Computed values

Formula  Symmetry  Method  Result
Fe₆Ni₅Zn  Cmmm  r2SCAN  mean Bader basin volume V_Bader of Fe 10.9 Å3; mean Bader basin volume V_Bader of Ni 11.8 Å3; mean Bader basin volume V_Bader of Zn 11.9 Å3
Cs₃Y₂NpTe₆  C2/m  r2SCAN+rVV10  mean Bader basin volume V_Bader of Cs 40.1 Å3; mean Bader basin volume V_Bader of Y 16.8 Å3; mean Bader basin volume V_Bader of Np 24.1 Å3; mean Bader basin volume V_Bader of Te 49.6 Å3
PdCu₂AgAu  C2/m  r2SCAN  mean Bader basin volume V_Bader of Pd 15.8 Å3; mean Bader basin volume V_Bader of Cu 11.7 Å3; mean Bader basin volume V_Bader of Ag 15.4 Å3; mean Bader basin volume V_Bader of Au 18.3 Å3
C₂H₁₀Li₂N₂O₈S₂  C2/c  r2SCAN+rVV10  mean Bader basin volume V_Bader of Li 3.0 Å3; mean Bader basin volume V_Bader of C 8.1 Å3; mean Bader basin volume V_Bader of O 16.1 Å3; mean Bader basin volume V_Bader of N 11.9 Å3; mean Bader basin volume V_Bader of H 3.7 Å3; mean Bader basin volume V_Bader of S 3.5 Å3